Computed values

## Cu2AgZn6 (C2/m)
r²SCAN results
avg. Bader vol. (Cu): 13.1 Å3
avg. Bader vol. (Ag): 17.2 Å3
avg. Bader vol. (Zn): 13.2 Å3

## CuSbS2 (C2/c)
r²SCAN shifted to the HSE06 gap results
static refractive index n(0): 3.14
electronic contribution to the dielectric constant: 9.86
real refractive index (589 nm): 4.11
Δn (long-wavelength limit): 0.432
birefringence value (Δn) at λ = 589 nm: 1.278
direct absorption onset at α = 1 μm⁻¹: 2.00 eV

## C13H16N4PtS4 (P-1)
r²SCAN+rVV10 results
d_NN(H–C): 1.09 angstrom
d_NN(N–C): 1.16 angstrom
shortest C–C distance: 1.38 angstrom
d_NN(C–S): 1.69 angstrom
d_NN(Pt–S): 2.28 angstrom

## V2WSe4S2 (P3m1)
r²SCAN+rVV10 results
d_NN(W–S): 2.43 angstrom
d_NN(V–Se): 2.47 angstrom

## Ca5LaIn6 (Cmmm)
r²SCAN results
per-atom electron population of the occupied In(5p) states: 2.6
mean energy of the filled indium 5p states measured from the Fermi level: -1.58 eV

## BaIrPdGa2 (P4/nmm)
r²SCAN results
real permittivity ε′ at 633 nm: -3.2
dielectric loss factor ε″ at 633 nm wavelength: 17

## SrPd2Al (R-3m)
r²SCAN results
ΔH_f: -0.77 eV per atom

## Cs2LaTa6O3Br15 (P-31c)
r²SCAN+rVV10 results
avg. Bader vol. (Cs): 37.1 Å3
avg. Bader vol. (La): 21.3 Å3
avg. Bader vol. (Ta): 14.0 Å3
avg. Bader vol. (O): 13.3 Å3
avg. Bader vol. (Br): 32.1 Å3

## BaLaAs2Se6 (P21/c)
r²SCAN+rVV10 results
convex hull distance ΔE_hull: 0.0 meV/atom
cohesive energy: 4.08 eV per atom
density ρ: 5.47 g/cm^3

## Ti3GaAl2 (Cmmm)
r²SCAN results
stiffness coefficient c44: 122 GPa
stiffness coefficient c55: 122 GPa
stiffness coefficient c66: 75.4 GPa

## Mg2Co3Sb (R-3m)
r²SCAN results
bulk modulus: 105 GPa

## Sr2LaUO6 (P21/c)
HSE results
magnitude of the largest U magnetic moment within atomic spheres: 0.88 μB

## Y6Ru5Rh (Immm)
r²SCAN results
wavelength at the reflectance minimum: 420 nm
minimum reflectance of the dip: 35 %

## MnUTe3 (Cmcm)
r²SCAN+rVV10 results
calculated electronic band gap E_g with SOC included: 0.00 eV

## Bi2CmO4Cl (P4/mmm)
r²SCAN shifted to the HSE06 gap results
index of refraction at 589 nm for light polarized perpendicular to the c-axis: 2.32
c-axis refractive index at 589 nm: 2.25

## L12 Ni3Cu
r²SCAN results
nickel electric field gradient (V_zz): 1.58 ×10²¹ V/m²
quadrupole asymmetry parameter for nickel: 0.00
magnitude of e²qQ/h at the Ni site: 6.20 MHz
highest-frequency Ni NQR line: 3.10 MHz
copper electric field gradient (V_zz): 0.00 ×10²¹ V/m²

## CaNiSi2 (Cmcm)
r²SCAN results
average net Bader charge per Ca atom: 1.37 e
average net Bader charge per Ni atom: -0.85 e
average net Bader charge per Si atom: -0.26 e

## SrB2O4 (Pbcn)
GW (G0W0 from r²SCAN) results
calculated E_g: 8.25 eV

## C32H30Fe2N4O2 (P-1)
HSE results
calculated smallest direct gap: 4.00 eV
calculated electronic band gap E_g with SOC included: 3.96 eV

## CaRh4As3 (P4/mmm)
r²SCAN results
ΔH_f: -0.74 eV per atom

## SrPdCu4 (F-43m)
r²SCAN results
per-atom electron population of the occupied Pd(4d) states: 9.6
mean energy of the filled palladium 4d states measured from the Fermi level: -2.36 eV
per-atom electron population of the occupied Cu(3d) states: 9.8
mean energy of the filled copper 3d states measured from the Fermi level: -2.95 eV

## Li8PdO6 (R-3)
HSE results
calculated smallest direct gap: 3.52 eV
calculated electronic band gap E_g with SOC included: 3.52 eV

## TlCl3 (C2/m)
r²SCAN+rVV10 results
CBM effective mass: 0.58 m_0

## Mn(CO3)(SO4) (P21/m)
r²SCAN+U+rVV10 results
net spin moment: 0.00 Bohr magnetons per atom

## Sr2LaInTe4 (P2/m)
r²SCAN+rVV10 results
stiffness coefficient c11: 61.7 GPa
stiffness coefficient c12: 16.8 GPa
stiffness coefficient c13: 29.3 GPa
stiffness coefficient c22: 63.0 GPa
stiffness coefficient c23: 27.7 GPa
stiffness coefficient c33: 57.0 GPa

## Ba2Si (Fm-3m)
r²SCAN results
G: 12.2 GPa
Young's modulus E: 30.9 GPa
Poisson ratio (ν): 0.27
density ρ: 3.94 g/cm^3
bulk modulus under hydrostatic loading: 22.5 GPa
universal anisotropy index (5G_V/G_R + K_V/K_R − 6): 1.1

## SrRu2Ge2 (I4/mmm)
r²SCAN results
unscreened free-carrier plasma energy ħω_p: 2.86 eV
lowest unscreened intraband plasma energy over electric-field directions: 2.70 eV
position of the lowest plasmon resonance: 15.41 eV
solar absorptivity of the opaque material: 53 %
visible light transmittance of a 10 nm film: 34 %
width of the energy range where the principal components of Re ε differ in sign: 0.00 eV

## Ce4O3Cl4 (Pmm2)
r²SCAN+U results
net spin moment: 0.18 Bohr magnetons per atom

## Ba4Zn2Ga3 (C2/m)
r²SCAN results
N(E_F): 0.68 per eV per atom

## Rb3ICl2 (P-3m1)
r²SCAN+rVV10 results
atomic volume: 39.1 Å³/atom

## Y12Cu6Al (Im-3)
r²SCAN results
absorption cross section per particle volume (C_abs/V) for a small sphere immersed in water, 400 to 700 nm: 23 μm²/μm³
absorption cross section per particle volume (C_abs/V) for a small sphere immersed in water, 700 to 1350 nm: 5.5 μm²/μm³

## La5PtCu2 (I4/mcm)
r²SCAN results
magnetic moment on the platinum atom: 0.03 μB